{"formula": "OsInBaO6", "sg": "P312", "xc": "r2SCAN", "electron mass (in the ab plane) [m_e]": 2.8, "electron mass (along c) [m_e]": 11}
{"formula": "GaNaCs2Cl6", "sg": "P-3m1", "xc": "r2SCAN+rVV10 shifted to the HSE06 gap", "refractive index at long wavelengths": 1.70, "electronic permittivity": 2.90, "refractive index at 589 nm": 1.73, "birefringence at long wavelengths": 0.008, "birefringence at 589 nm": 0.009, "Abbe number": 43}
{"formula": "AlWTi2", "sg": "Fm-3m", "xc": "r2SCAN", "bulk modulus [GPa]": 166}
{"formula": "La3Ga3Al8", "sg": "Immm", "xc": "r2SCAN", "elastic constant (C44) [GPa]": 58.6, "elastic constant (C55) [GPa]": 50.6, "elastic constant (C66) [GPa]": 60.6}
{"formula": "Na2Pb3HfSe6", "sg": "C2/m", "xc": "r2SCAN+rVV10", "nearest neighbours (Hf–Se) [Å]": 2.69, "nearest neighbours (Na–Se) [Å]": 2.95, "nearest neighbours (Pb–Se) [Å]": 2.95}
{"formula": "AuBa2O2Br", "sg": "R-3m", "xc": "r2SCAN+rVV10", "gap slope with pressure [meV/GPa]": -20.8, "computed gap slope with log volume [eV]": 0.98, "computed least direct gap slope with log volume [eV]": 0.98, "hydrostatic bulk modulus [GPa]": 47.4}
{"formula": "Pd4Ca2Si3", "sg": "Cmce", "xc": "r2SCAN", "mean Bader charge (Ca) [e]": 1.38, "mean Bader charge (Pd) [e]": -0.80, "mean Bader charge (Si) [e]": 0.16}
{"formula": "InCaTlCl6", "sg": "P-31c", "xc": "r2SCAN+rVV10", "mean electron mass [m_e]": 1.30}
{"formula": "IrMn4Nb", "sg": "F-43m", "xc": "r2SCAN", "states at the Fermi level [per eV per atom]": 0.57}
{"formula": "RhAg2NaCl8", "sg": "P-1", "xc": "r2SCAN+rVV10", "computed least direct gap [eV]": 0.53}
{"formula": "Al8ZrHf3", "sg": "P3m1", "xc": "r2SCAN", "resistivity times mean free path along worst axis [×10⁻¹⁶ Ω m²]": 43.3}
{"formula": "Sc2AsTe", "sg": "P63/mmc", "xc": "r2SCAN", "electrons per atom (filled shells, Sc 3d)": 1.9, "band centre from the Fermi level (filled shells, Sc 3d) [eV]": -2.80, "electrons per atom (filled shells, As 4s)": 1.6, "band centre from the Fermi level (filled shells, As 4s) [eV]": -11.47, "electrons per atom (filled shells, As 4p)": 4.1, "band centre from the Fermi level (filled shells, As 4p) [eV]": -3.39}
{"formula": "Ti2RhGa", "sg": "Cmmm", "xc": "r2SCAN", "field gradient Vzz (Ti) [×10²¹ V/m²]": 2.32, "field gradient's asymmetry (Ti)": 0.49, "quadrupole coupling size (Ti) [MHz]": 13.9, "highest NQR line (Ti) [MHz]": 2.90, "field gradient Vzz (Rh) [×10²¹ V/m²]": -2.99, "field gradient's asymmetry (Rh)": 0.00}
{"formula": "Cu6Ga2Al", "sg": "C2/m", "xc": "r2SCAN", "unscreened plasma energy of free electrons [eV]": 7.70, "least unscreened plasma energy over polarisations [eV]": 7.46, "lowest plasmon [eV]": 15.41, "plasmonic quality −ε1/ε2 at 633 nm": 0.79, "sunlight absorbed by an opaque piece [%]": 25, "daylight through a 10 nm film [%]": 26}
{"formula": "Rb3YF6", "sg": "Fm-3m", "xc": "r2SCAN shifted to the HSE06 gap", "refractive index at long wavelengths": 1.40, "electronic permittivity": 1.97, "refractive index at 589 nm": 1.41, "Abbe number": 92, "onset of direct absorption at 1 per μm [eV]": 7.94, "computed onset above band gap [eV]": 0.07}
{"formula": "IrRbS2", "sg": "R3m", "xc": "r2SCAN", "nearest neighbours (Ir–S) [Å]": 2.41, "nearest neighbours (Rb–S) [Å]": 3.20}
{"formula": "TiCoKO4", "sg": "I-4", "xc": "r2SCAN+U", "net moment [μB/atom]": 0.00}
{"formula": "IrNi3Ca2Si4", "sg": "P-4m2", "xc": "r2SCAN", "interband ε2 (0.5 eV)": 60, "interband ε2 (0.75 eV)": 50, "interband ε2 (1 eV)": 47, "interband ε2 (1.25 eV)": 28, "interband ε2 (1.5 eV)": 18, "interband ε2 (2 eV)": 15}
{"formula": "HfBa4S6", "sg": "R-3c", "xc": "r2SCAN + spin-orbit coupling", "valence spin splitting [meV]": 0.00, "valence spin splitting coefficient α [eV Å]": 0.00, "conduction spin splitting [meV]": 0.00, "conduction spin splitting coefficient α [eV Å]": 0.00}
{"formula": "Sn6Ti10Sb", "sg": "P-31m", "xc": "r2SCAN", "electrons per atom (filled shells, Sb 5s)": 1.5, "band centre from the Fermi level (filled shells, Sb 5s) [eV]": -10.31, "electrons per atom (filled shells, Sb 5p)": 3.6, "band centre from the Fermi level (filled shells, Sb 5p) [eV]": -3.62}
{"formula": "Y5Rh4Pd", "sg": "P4/mmm", "xc": "r2SCAN", "remark": "metallic, and in good metals electrons carry most of the heat", "bulk over shear modulus": 3.42, "longitudinal sound speed [km/s]": 4.43, "transverse sound speed [km/s]": 2.03, "mean sound speed [km/s]": 2.29, "Debye temperature [K]": 250, "minimum lattice thermal conductivity [W/(m K)]": 0.64}
{"formula": "Al4Ir2Ca", "sg": "Pnma", "xc": "r2SCAN", "electrons per atom (filled shells, Ir 5d)": 8.3, "band centre from the Fermi level (filled shells, Ir 5d) [eV]": -2.96, "electrons per atom (filled shells, Al 3p)": 2.1, "band centre from the Fermi level (filled shells, Al 3p) [eV]": -3.48}
{"formula": "FeCoSe2", "sg": "P-4m2", "xc": "r2SCAN+rVV10", "mean Bader charge (Co) [e]": 0.50, "mean Bader charge (Fe) [e]": 0.85, "mean Bader charge (Se) [e]": -0.68}
{"formula": "LiRbSb2Cl8", "sg": "P-1", "xc": "r2SCAN+rVV10", "mean Bader charge (Rb) [e]": 0.88, "mean Bader charge (Li) [e]": 0.92, "mean Bader charge (Sb) [e]": 1.69, "mean Bader charge (Cl) [e]": -0.65}